Formula	Symmetry	Method	Remark	Energy liberated by reaction with solid Al [eV per Al atom]
In2MgSc3	C2/m	r2SCAN meta-GGA	the crystal is unstable	0.68